Computed values

crystal	case	functional	remark	adsorption energy (against half a free Al2Me6 molecule) [eV]
AlMe3 adsorbed on AlN(10-10), with one F on each top Al and one H on each top N	coverage 1.08 × 10¹⁴ cm⁻², molecular state	ωB97M-V//r²SCAN+rVV10	not checked against measurements	-0.48